Q: What does DFT-r2SCAN give for a free-standing 0.78 nm diameter [001] nanowire of TiSi2 (Cmcm) (12 atoms per repeat, as Ti4Si8) (remark: magnetic here, unlike the bulk, perhaps spuriously)?
A: The Fermi-level DOS per atom is 0.523 states/(eV atom).

Q: What does LDA on PBEsol geometries give for a random distribution of Ar on the Ir sublattice of Ir (Fm-3m) (defect-to-lattice-site ratio 5.8:100)?
A: The Fermi-level DOS per atom is 0.97 states/(eV atom).

Task: estimate the r2SCAN on PBEsol geometries result for randomly placed W atoms on Ta sites in Ta (Im-3m) (12.0 per 100 lattice sites).
Answer: Fermi-level DOS per atom 1.1 states/(eV atom)

Q: What does DFT-r2SCAN give for a free-standing wire, 0.45 nm across and running along [100], of Ta2Si (I4/mcm) (6 atoms per unit cell, composition Ta4Si2)?
A: The Fermi-level DOS per atom is 1.09 states/(eV atom).